Simulation summary

r2SCAN meta-GGA gives KNa$_{2}$P (space group #59) a computed band-gap energy of 0.7 eV.
r2SCAN+D4 gives NaCd$_{2}$AlSe$_{3}$S (space group #8) a computed band-gap energy of 2.0 eV.
GW (G₀W₀@r2SCAN) gives BaAg$_{2}$GeSSe$_{3}$ (space group #1) (uniaxial strain ε = +1% along [100]) a computed band-gap energy of 1.3 eV.
Experimentally, PtSe2 (1T, P-3m1) has a band gap of 0.62 eV (film, bilayer, scanning tunneling spectroscopy). HSE06+D3(BJ) gives PtSe$_{2}$ (space group #166) (P = 1 GPa) (remark: doubtful: the gap is so narrow that the bands may be crossed or inverted) a computed band-gap energy of 0.1 eV.
HSE06 hybrid DFT predicts that scheelite-type BaWO4 (space group I41/a) has a computed band-gap energy of 5.8 eV.
AM05 gives CuAl$_{3}$ (space group #221) (lattice parameters set to TiAl$_{3}$ values) a computed band-gap energy of 0.0 eV.
OFR2 gives Ti2Co3NiAl6 (space group I4mm) a computed band-gap energy of 0.0 eV.
Experimentally, MgTiO3 (R-3) has a band gap of 3.7 eV (298 K). SCAN predicts that LiNbO3-type MgTiO$_{3}$ has a computed band-gap energy of 3.9 eV.
HSE06 hybrid DFT predicts that Au$_{2}$InAlS$_{2}$Se$_{2}$ (space group #5) (-3% (010) biaxial strain, out-of-plane dimension fixed) has a computed band-gap energy of 2.6 eV.
PBEsol+DMFT gives Ti$_{2}$TaW$_{5}$ (space group #12) (+3% isotropic strain within the (001) plane) a computed band-gap energy of 0.0 eV.
HSE06 hybrid DFT gives Ag2HgGeS2Se2 (space group Fmm2) a computed band-gap energy of 0.8 eV.
r2SCAN-L predicts that Cd6ZnSe7 (space group R3m) has a computed band-gap energy of 0.9 eV.
HSE06 hybrid DFT gives Cs$_{2}$AgRhF$_{6}$ (space group #225) a computed band-gap energy of 3.5 eV.
HSE06 hybrid DFT gives MoRu$_{2}$ (space group #63) a computed band-gap energy of 0.0 eV.
DFT (PBEsol) predicts that Mg$_{2}$YSi$_{2}$ (space group #123) (-0.8% isotropic strain within the (001) plane) has a computed band-gap energy of 0.0 eV.
HSE06 hybrid DFT gives GaBAs2 (space group P3m1) (+2.4% biaxial strain in the (0001) plane, other dimensions held) a computed band-gap energy of 0.7 eV.